formula, space group, case, functional, result
Ag3PO4, P-43n, -, HSE, calculated bandgap 1.77 eV
tetragonal Ba₂S₃ (barium sulfide), "I4₁md, No. 109", -, G0W0 from r2SCAN (with r2SCAN's spin-orbit coupling added), "calculated min. direct gap (G0W0, incl. SOC) 3.37 eV; smallest vertical gap minus band gap by single-shot GW including spin-orbit effects 0.00 eV"
monoclinic Al₂SiTe, "C2/m, No. 12", -, r²SCAN, G 17 GPa; elastic modulus 42 GPa
monoclinic InGa₂Sb₃ (indium gallium antimonide), "Cc, No. 9", -, r2SCAN+rVV10, calculated E_g^dir 0.32 eV; calculated band gap including spin-orbit coupling 0.10 eV
MgMn2SnO6, R3, -, r2SCAN+U, E_f -2.17 eV per atom
hexagonal Y₂Zn₂Te (yttrium zinc telluride), "P6̄m2, No. 187", (0001) surface plane, r²SCAN, surface energy σ 0.85 J/m2
monoclinic Rb₃YO₃ (rubidium yttrium oxide), "C2/m, No. 12", (111̄) surface plane, r²SCAN, surface energy σ 0.28 J/m2
CaCuGe2, Cmcm, -, r²SCAN, mean atomic volume 19.1 A^3/atom